First-principles data

formula & space group & system & method & remark & result \\
\hline
MoIr2Al & P4/mmm & - & LDA & - & volume 13.7 Å³/atom \\
Sr2CdSb2 & Cmc2_1 & +1% uniaxial strain along [001] & PET-MAD-S 1.6 (machine-learned potential) & without LO-TO splitting & highest zone-center phonon frequency 157 cm-1 \\
Ta2AgAl & I4/mmm & - & HSE & - & lowest optical phonon at the zone centre (negative if imaginary) 109.4 cm⁻¹ \\
KZn2AlO4 & I-42m & - & LC-ωPBE & - & calculated band gap 9.07 eV \\
LaTaNbPt2 & I-4m2 & - & r²SCAN & doubtful & lattice constant c 11.65 Å \\
Mg2GeSn & I4/mmm & - & LDA & - & lowest optical phonon at the zone centre (negative if imaginary) 79.05 cm⁻¹ \\
Cd4SnGeO8 & C2/m & - & r2SCAN+D3(BJ) & - & formation energy -1.51 eV/atom \\
CoNi5 & P-62m & - & HSE & doubtful: the run may have ended in a false, metastable or unconverged electronic or spin state & formation energy 0.00 eV/atom \\
PdPt2As2 & R-3m & on the lattice of PdPt2Sb2 & HSE & without LO-TO splitting & highest zone-center phonon frequency 179 cm-1 \\
CaBePH & P3m1 & - & MACE-MPA-0 (machine-learned potential) & - & volume 13.6 Å³/atom \\
Nb4InAlC2 & P-6m2 & - & MACE-MPA-0 (machine-learned potential) & - & bulk modulus 156 GPa \\
Zn2Hg2SeTe3 & P3m1 & - & GGA-PBEsol & without LO-TO splitting & highest zone-center phonon frequency 187 cm-1 \\
K2HfTeO6 & Fm-3m & -2.4% uniaxial strain along [001] & r2SCAN+D3(BJ) & - & static dielectric constant 15.3 \\
ZnInAlS4 & I-4 & +1.5% biaxial strain in the (100) plane & PET-OMat-S (machine-learned potential) & - & energy relative to the unstrained cell 1.850 meV/atom; mean in-plane stress, positive in tension 0.846 GPa \\
AlSiTe & R-3m & - & rVV10 & - & formation energy -0.25 eV/atom \\
BaSrBi2O2Se3 & Cm & - & r²SCAN & - & highest zone-centre vibration of the computed cell 548.7 cm⁻¹; energy of mixing from Sr2Bi2O2Se3 and Ba2Bi2O2Se3 in the C2/m structure 4.573 meV/atom \\